Computed values

With r2SCAN, we obtain for NbV2Al2 (C2/m) an energy of formation of -0.24 eV/atom.
With r2SCAN, we obtain for ZrAuGe (Pnma) an energy of formation of -0.61 eV/atom.